Computed values

Crystal & Symmetry & Case & Theory & Remark & Result \\
\hline
Au8In2Bi & P-1 & -0.8% biaxial strain in the (100) plane & MACE-MPA-0 (machine-learned potential) & doubtful & V/N 20.9 Å3/atom \\
tetragonal Ir$_{8}$Fe & I4/mmm & - & r²SCAN+rVV10 & doubtful: the average over energy may be far from the value at the Fermi level itself, and can even change the other way & density of states N(E) averaged over approximately E$_{F}$ ± 0.2 eV 0.885 states/eV per atom \\
rhombohedral Cd$_{3}$Hg$_{2}$Te$_{5}$ & R3m & - & rSCAN & doubtful: it includes the strain energy of another functional's geometry & formation enthalpy -0.41 eV atom⁻¹ \\
In2GaAlO6 & Cm & biaxial ε∥ = +0.5%, (010) plane & PBEsol & - & effective mass of electrons 0.23 m0 \\
trigonal ZnHg$_{5}$S$_{2}$Te$_{4}$ & P3m1 & - & r2SCAN & - & elastic tensor component C$_{44}$ 12.40 GPa; Poisson's ratio (Voigt–Reuss–Hill average) 0.357; polycrystalline P-wave velocity 2.972 km s⁻¹; isotropic aggregate V$_{S}$ 1.403 km s⁻¹; θ$_{D}$ from elastic constants 149.5 K \\
MnCo4Fe4 & I4/mmm & - & MEAM (force field) & - & bulk modulus B 184 GPa \\
Pt2Se3 & R-3m & - & r²SCAN+rVV10 & - & V/N 19.5 Å3/atom \\
orthorhombic RuP$_{4}$ & C222$_{1}$ & - & MACE-MPA-0 (machine-learned potential) & without LO-TO splitting & highest optical phonon frequency at Γ 454 cm⁻¹ \\